DFT results

| Compound | Case | Functional | Remark | Result |
|---|---|---|---|---|
| the gas-phase reaction TiMe4 + H2S → TiMe3(SH) + CH4 | - | transition-state theory on PBE0-D3(BJ) | not checked against measurements; the barrier from the reactants' complex may be much higher | base-10 logarithm of the per-molecule reaction rate in s⁻¹ at 200 °C and p(co-reactant) = 100 Pa -0.4; base-10 logarithm of the per-molecule reaction rate in s⁻¹ at 300 °C and p(co-reactant) = 100 Pa 0.2; base-10 logarithm of the per-molecule reaction rate in s⁻¹ at 400 °C and p(co-reactant) = 100 Pa 0.7 |
| gas-phase reaction TeBr2 + H2O → TeBr(OH) + HBr | - | transition-state theory on ωB97M(2)//PBE0-D3(BJ) | not checked against measurements; the barrier from the reactants' complex may be much higher | base-10 logarithm of the per-molecule reaction rate in s⁻¹ at 200 °C and p(co-reactant) = 100 Pa -5.5; base-10 logarithm of the per-molecule reaction rate in s⁻¹ at 300 °C and p(co-reactant) = 100 Pa -4.1; base-10 logarithm of the per-molecule reaction rate in s⁻¹ at 400 °C and p(co-reactant) = 100 Pa -3.1 |
| gas-phase reaction B(NEt2)3 + H2O → B(NEt2)2(OH) + HNEt2 | - | transition-state theory on r²SCAN-D4//PBE0-D3(BJ) | not checked against measurements; the barrier from the reactants' complex may be much higher | base-10 logarithm of the per-molecule reaction rate in s⁻¹ at 200 °C and p(co-reactant) = 100 Pa -7.9; base-10 logarithm of the per-molecule reaction rate in s⁻¹ at 300 °C and p(co-reactant) = 100 Pa -6.0; base-10 logarithm of the per-molecule reaction rate in s⁻¹ at 400 °C and p(co-reactant) = 100 Pa -4.6 |
| the gas-phase reaction Rh(MeCp)(chd) + NH3 → Rh(NH2)(chd) + MeCpH | chd: 1,3-cyclohexadiene | transition-state theory on PBE0-D3(BJ) | not checked against measurements; the saddle lies below the separated products; the barrier from the reactants' complex may be much higher | base-10 logarithm of the per-molecule reaction rate in s⁻¹ at 200 °C and p(co-reactant) = 100 Pa -14.5; base-10 logarithm of the per-molecule reaction rate in s⁻¹ at 300 °C and p(co-reactant) = 100 Pa -11.6; base-10 logarithm of the per-molecule reaction rate in s⁻¹ at 400 °C and p(co-reactant) = 100 Pa -9.5 |
| gas-phase reaction GaMe2Cl + NH3 → GaMeCl(NH2) + CH4 | - | transition-state theory on PBE0-D3(BJ) | not checked against measurements; the barrier from the reactants' complex may be much higher | base-10 logarithm of the per-molecule reaction rate in s⁻¹ at 200 °C and p(co-reactant) = 100 Pa -5.5; base-10 logarithm of the per-molecule reaction rate in s⁻¹ at 300 °C and p(co-reactant) = 100 Pa -4.1; base-10 logarithm of the per-molecule reaction rate in s⁻¹ at 400 °C and p(co-reactant) = 100 Pa -3.0 |
| gas-phase reaction YCp3 + HF → YCp2F + CpH | - | transition-state theory on PBE0-D3(BJ) | not checked against measurements; the reactants first form a complex; the barrier from the reactants' complex may be much higher; at the collision or kT/h limit | base-10 logarithm of the per-molecule reaction rate in s⁻¹ at 200 °C and p(co-reactant) = 100 Pa 6.9 |
| the gas-phase reaction Cu(hfac)(vtms) + H2 → CuH(vtms) + Hhfac | hfac: hexafluoroacetylacetonato, vtms: vinyltrimethylsilane | transition-state theory on PBE0-D3(BJ)//ωB97M-V | not checked against measurements; the saddle lies below the separated products; oxidative addition wasn't searched | base-10 logarithm of the per-molecule reaction rate in s⁻¹ at 200 °C and p(co-reactant) = 100 Pa -7.8; base-10 logarithm of the per-molecule reaction rate in s⁻¹ at 300 °C and p(co-reactant) = 100 Pa -5.7; base-10 logarithm of the per-molecule reaction rate in s⁻¹ at 400 °C and p(co-reactant) = 100 Pa -4.3 |
| gas-phase reaction AlBr3 + H2O → AlBr2(OH) + HBr | - | transition-state theory on r²SCAN-D4//PBE0-D3(BJ) | not checked against measurements; the saddle lies below the separated products; the reactants first form a complex; the barrier from the reactants' complex may be much higher | base-10 logarithm of the per-molecule reaction rate in s⁻¹ at 200 °C and p(co-reactant) = 100 Pa 5.2; base-10 logarithm of the per-molecule reaction rate in s⁻¹ at 300 °C and p(co-reactant) = 100 Pa 5.0; base-10 logarithm of the per-molecule reaction rate in s⁻¹ at 400 °C and p(co-reactant) = 100 Pa 4.8 |
| gas-phase reaction Te(NEt2)2 + H2O → Te(NEt2)(OH) + HNEt2 | - | transition-state theory on PBE0-D3(BJ) | not checked against measurements; the barrier from the reactants' complex may be much higher | base-10 logarithm of the per-molecule reaction rate in s⁻¹ at 200 °C and p(co-reactant) = 100 Pa -0.8; base-10 logarithm of the per-molecule reaction rate in s⁻¹ at 300 °C and p(co-reactant) = 100 Pa -0.3; base-10 logarithm of the per-molecule reaction rate in s⁻¹ at 400 °C and p(co-reactant) = 100 Pa 0.1 |
| gas-phase reaction Ti(OiPr)4 + H2 → TiH(OiPr)3 + iPrOH | - | transition-state theory on ωB97M(2)//PBE0-D3(BJ) | not checked against measurements; the saddle lies below the separated products | base-10 logarithm of the per-molecule reaction rate in s⁻¹ at 200 °C and p(co-reactant) = 100 Pa -12.0; base-10 logarithm of the per-molecule reaction rate in s⁻¹ at 300 °C and p(co-reactant) = 100 Pa -9.2; base-10 logarithm of the per-molecule reaction rate in s⁻¹ at 400 °C and p(co-reactant) = 100 Pa -7.2 |
| the gas-phase reaction MoO2(Me-amd)2 + NH3 → MoO2(NH2)(Me-amd) + HMe-amd | Me-amd: N,N'-dimethylacetamidinato | transition-state theory on ωB97M(2)//PBE0-D3(BJ) | not checked against measurements; the saddle lies below the separated products; the barrier from the reactants' complex may be much higher | base-10 logarithm of the per-molecule reaction rate in s⁻¹ at 200 °C and p(co-reactant) = 100 Pa -2.0; base-10 logarithm of the per-molecule reaction rate in s⁻¹ at 300 °C and p(co-reactant) = 100 Pa -1.5; base-10 logarithm of the per-molecule reaction rate in s⁻¹ at 400 °C and p(co-reactant) = 100 Pa -1.1 |
| gas-phase reaction In(OtBu)3 + NH3 → In(NH2)(OtBu)2 + tBuOH | - | transition-state theory on ωB97M(2)//PBE0-D3(BJ) | not checked against measurements; the saddle lies below the separated products; the reactants first form a complex; the barrier from the reactants' complex may be much higher | base-10 logarithm of the per-molecule reaction rate in s⁻¹ at 200 °C and p(co-reactant) = 100 Pa 5.9; base-10 logarithm of the per-molecule reaction rate in s⁻¹ at 300 °C and p(co-reactant) = 100 Pa 5.3; base-10 logarithm of the per-molecule reaction rate in s⁻¹ at 400 °C and p(co-reactant) = 100 Pa 4.9 |
| gas-phase reaction Si(nPr)Cl3 + H2O → Si(nPr)Cl2(OH) + HCl | - | transition-state theory on ωB97M-V//PBE0-D3(BJ) | not checked against measurements; the barrier from the reactants' complex may be much higher | base-10 logarithm of the per-molecule reaction rate in s⁻¹ at 200 °C and p(co-reactant) = 100 Pa -6.4; base-10 logarithm of the per-molecule reaction rate in s⁻¹ at 300 °C and p(co-reactant) = 100 Pa -4.9; base-10 logarithm of the per-molecule reaction rate in s⁻¹ at 400 °C and p(co-reactant) = 100 Pa -3.9 |
| gas-phase reaction In(OiPr)3 + H2O → In(OH)(OiPr)2 + iPrOH | - | transition-state theory on ωB97M(2)//PBE0-D3(BJ) | not checked against measurements; the saddle lies below the separated products; the reactants first form a complex; the barrier from the reactants' complex may be much higher | base-10 logarithm of the per-molecule reaction rate in s⁻¹ at 300 °C and p(co-reactant) = 100 Pa 6.7; base-10 logarithm of the per-molecule reaction rate in s⁻¹ at 400 °C and p(co-reactant) = 100 Pa 6.1 |
| gas-phase reaction Mg(OiPr)2 + NH3 → Mg(NH2)(OiPr) + iPrOH | - | transition-state theory on PBE0-D3(BJ) | not checked against measurements; the saddle lies below the separated products; the reactants first form a complex; the barrier from the reactants' complex may be much higher | base-10 logarithm of the per-molecule reaction rate in s⁻¹ at 200 °C and p(co-reactant) = 100 Pa 2.5; base-10 logarithm of the per-molecule reaction rate in s⁻¹ at 300 °C and p(co-reactant) = 100 Pa 3.7; base-10 logarithm of the per-molecule reaction rate in s⁻¹ at 400 °C and p(co-reactant) = 100 Pa 4.5 |
| gas-phase reaction AlMe2Cl + H2O → AlMeCl(OH) + CH4 | - | transition-state theory on ωB97M-V//PBE0-D3(BJ) | not checked against measurements; the reactants first form a complex; the barrier from the reactants' complex may be much higher | base-10 logarithm of the per-molecule reaction rate in s⁻¹ at 200 °C and p(co-reactant) = 100 Pa 3.3; base-10 logarithm of the per-molecule reaction rate in s⁻¹ at 300 °C and p(co-reactant) = 100 Pa 3.1; base-10 logarithm of the per-molecule reaction rate in s⁻¹ at 400 °C and p(co-reactant) = 100 Pa 3.1 |
| gas-phase reaction GeEt4 + NH3 → GeEt3(NH2) + C2H6 | - | transition-state theory on PBE0-D3(BJ) | not checked against measurements; the barrier from the reactants' complex may be much higher | base-10 logarithm of the per-molecule reaction rate in s⁻¹ at 200 °C and p(co-reactant) = 100 Pa -21.9; base-10 logarithm of the per-molecule reaction rate in s⁻¹ at 300 °C and p(co-reactant) = 100 Pa -17.5; base-10 logarithm of the per-molecule reaction rate in s⁻¹ at 400 °C and p(co-reactant) = 100 Pa -14.4 |
| gas-phase reaction GaMe3 + H2S → GaMe2(SH) + CH4 | - | transition-state theory on ωB97M(2)//PBE0-D3(BJ) | not checked against measurements; the barrier from the reactants' complex may be much higher | base-10 logarithm of the per-molecule reaction rate in s⁻¹ at 200 °C and p(co-reactant) = 100 Pa -3.6; base-10 logarithm of the per-molecule reaction rate in s⁻¹ at 300 °C and p(co-reactant) = 100 Pa -2.4; base-10 logarithm of the per-molecule reaction rate in s⁻¹ at 400 °C and p(co-reactant) = 100 Pa -1.6 |
| gas-phase reaction Rh(acac)(C2H4)2 + H2 → RhH(C2H4)2 + Hacac | acac: acetylacetonato | transition-state theory on ωB97M-V//PBE0-D3(BJ) | not checked against measurements; the saddle lies below the separated products; oxidative addition wasn't searched | base-10 logarithm of the per-molecule reaction rate in s⁻¹ at 200 °C and p(co-reactant) = 100 Pa -8.5; base-10 logarithm of the per-molecule reaction rate in s⁻¹ at 300 °C and p(co-reactant) = 100 Pa -6.2; base-10 logarithm of the per-molecule reaction rate in s⁻¹ at 400 °C and p(co-reactant) = 100 Pa -4.6 |
| gas-phase reaction AsBr3 + H2O → AsBr2(OH) + HBr | - | transition-state theory on ωB97M(2)//PBE0-D3(BJ) | not checked against measurements; the barrier from the reactants' complex may be much higher | base-10 logarithm of the per-molecule reaction rate in s⁻¹ at 200 °C and p(co-reactant) = 100 Pa -4.5; base-10 logarithm of the per-molecule reaction rate in s⁻¹ at 300 °C and p(co-reactant) = 100 Pa -3.2; base-10 logarithm of the per-molecule reaction rate in s⁻¹ at 400 °C and p(co-reactant) = 100 Pa -2.3 |
| gas-phase reaction Rh(MeCp)(CO)2 + NH3 → Rh(NH2)(CO)2 + MeCpH | - | transition-state theory on ωB97M-V//PBE0-D3(BJ) | not checked against measurements; the saddle lies below the separated products; the barrier from the reactants' complex may be much higher | base-10 logarithm of the per-molecule reaction rate in s⁻¹ at 200 °C and p(co-reactant) = 100 Pa -12.3; base-10 logarithm of the per-molecule reaction rate in s⁻¹ at 300 °C and p(co-reactant) = 100 Pa -9.7; base-10 logarithm of the per-molecule reaction rate in s⁻¹ at 400 °C and p(co-reactant) = 100 Pa -7.9 |
| gas-phase reaction WCl5 + SiH4 → WHCl4 + SiH3Cl | - | transition-state theory on ωB97M(2)//PBE0-D3(BJ) | not checked against measurements; spin-orbit coupling is treated only roughly | base-10 logarithm of the per-molecule reaction rate in s⁻¹ at 200 °C and p(co-reactant) = 100 Pa -3.9; base-10 logarithm of the per-molecule reaction rate in s⁻¹ at 300 °C and p(co-reactant) = 100 Pa -2.7; base-10 logarithm of the per-molecule reaction rate in s⁻¹ at 400 °C and p(co-reactant) = 100 Pa -1.9 |
| gas-phase reaction TiF4 + SiH4 → TiHF3 + SiH3F | - | transition-state theory on ωB97M-V//PBE0-D3(BJ) | not checked against measurements | base-10 logarithm of the per-molecule reaction rate in s⁻¹ at 200 °C and p(co-reactant) = 100 Pa -8.4; base-10 logarithm of the per-molecule reaction rate in s⁻¹ at 300 °C and p(co-reactant) = 100 Pa -6.3; base-10 logarithm of the per-molecule reaction rate in s⁻¹ at 400 °C and p(co-reactant) = 100 Pa -4.8 |
| the gas-phase reaction Al(acac)3 + H2O → Al(OH)(acac)2 + Hacac | acac: acetylacetonato | transition-state theory on ωB97M-V | not checked against measurements; the barrier from the reactants' complex may be much higher | base-10 logarithm of the per-molecule reaction rate in s⁻¹ at 200 °C and p(co-reactant) = 100 Pa -7.0; base-10 logarithm of the per-molecule reaction rate in s⁻¹ at 300 °C and p(co-reactant) = 100 Pa -5.4; base-10 logarithm of the per-molecule reaction rate in s⁻¹ at 400 °C and p(co-reactant) = 100 Pa -4.2 |
| gas-phase reaction V(NEt2)4 + H2O → V(NEt2)3(OH) + HNEt2 | - | transition-state theory on PBE0-D3(BJ) | not checked against measurements; the barrier from the reactants' complex may be much higher | base-10 logarithm of the per-molecule reaction rate in s⁻¹ at 200 °C and p(co-reactant) = 100 Pa -2.3; base-10 logarithm of the per-molecule reaction rate in s⁻¹ at 300 °C and p(co-reactant) = 100 Pa -1.6; base-10 logarithm of the per-molecule reaction rate in s⁻¹ at 400 °C and p(co-reactant) = 100 Pa -1.1 |
| gas-phase reaction PdCp(allyl) + H2 → Pd(allyl)H + CpH | - | transition-state theory on PBE0-D3(BJ) | not checked against measurements; the saddle lies below the separated products; oxidative addition wasn't searched | base-10 logarithm of the per-molecule reaction rate in s⁻¹ at 200 °C and p(co-reactant) = 100 Pa -5.3; base-10 logarithm of the per-molecule reaction rate in s⁻¹ at 300 °C and p(co-reactant) = 100 Pa -3.7; base-10 logarithm of the per-molecule reaction rate in s⁻¹ at 400 °C and p(co-reactant) = 100 Pa -2.5 |
| gas-phase reaction WF5 + NH3 → WF4(NH2) + HF | - | transition-state theory on PBE0-D3(BJ)//ωB97M-V | not checked against measurements; the reactants first form a complex; the barrier from the reactants' complex may be much higher | base-10 logarithm of the per-molecule reaction rate in s⁻¹ at 200 °C and p(co-reactant) = 100 Pa 3.1; base-10 logarithm of the per-molecule reaction rate in s⁻¹ at 300 °C and p(co-reactant) = 100 Pa 2.9; base-10 logarithm of the per-molecule reaction rate in s⁻¹ at 400 °C and p(co-reactant) = 100 Pa 2.8 |
| gas-phase reaction WCp2H2 + H2O → WCp2H(OH) + H2 | - | transition-state theory on PBE0-D3(BJ) | not checked against measurements; the barrier from the reactants' complex may be much higher | base-10 logarithm of the per-molecule reaction rate in s⁻¹ at 200 °C and p(co-reactant) = 100 Pa -20.0; base-10 logarithm of the per-molecule reaction rate in s⁻¹ at 300 °C and p(co-reactant) = 100 Pa -16.0; base-10 logarithm of the per-molecule reaction rate in s⁻¹ at 400 °C and p(co-reactant) = 100 Pa -13.2 |
| gas-phase reaction Sn(iPr)(NMe2)3 + NH3 → Sn(NH2)(NMe2)3 + C3H8 | - | transition-state theory on r²SCAN-D4//PBE0-D3(BJ) | not checked against measurements; the barrier from the reactants' complex may be much higher | base-10 logarithm of the per-molecule reaction rate in s⁻¹ at 200 °C and p(co-reactant) = 100 Pa -14.1; base-10 logarithm of the per-molecule reaction rate in s⁻¹ at 300 °C and p(co-reactant) = 100 Pa -11.1; base-10 logarithm of the per-molecule reaction rate in s⁻¹ at 400 °C and p(co-reactant) = 100 Pa -9.0 |
| gas-phase reaction SiEt4 + H2S → SiEt3(SH) + C2H6 | - | transition-state theory on ωB97M-V//PBE0-D3(BJ) | not checked against measurements; the barrier from the reactants' complex may be much higher | base-10 logarithm of the per-molecule reaction rate in s⁻¹ at 200 °C and p(co-reactant) = 100 Pa -20.6; base-10 logarithm of the per-molecule reaction rate in s⁻¹ at 300 °C and p(co-reactant) = 100 Pa -16.5; base-10 logarithm of the per-molecule reaction rate in s⁻¹ at 400 °C and p(co-reactant) = 100 Pa -13.6 |
| gas-phase reaction Ta(OEt)5 + H2O → Ta(OH)(OEt)4 + EtOH | - | transition-state theory on r²SCAN-D4//PBE0-D3(BJ) | not checked against measurements; the saddle lies below the separated products; the reactants first form a complex; the barrier from the reactants' complex may be much higher | base-10 logarithm of the per-molecule reaction rate in s⁻¹ at 200 °C and p(co-reactant) = 100 Pa 4.0; base-10 logarithm of the per-molecule reaction rate in s⁻¹ at 300 °C and p(co-reactant) = 100 Pa 3.6; base-10 logarithm of the per-molecule reaction rate in s⁻¹ at 400 °C and p(co-reactant) = 100 Pa 3.4 |
| gas-phase reaction SiMe3(NMe2) + HF → SiMe2F(NMe2) + CH4 | - | transition-state theory on ωB97M-V//PBE0-D3(BJ) | not checked against measurements; the barrier from the reactants' complex may be much higher | base-10 logarithm of the per-molecule reaction rate in s⁻¹ at 200 °C and p(co-reactant) = 100 Pa -12.0; base-10 logarithm of the per-molecule reaction rate in s⁻¹ at 300 °C and p(co-reactant) = 100 Pa -9.6; base-10 logarithm of the per-molecule reaction rate in s⁻¹ at 400 °C and p(co-reactant) = 100 Pa -7.8 |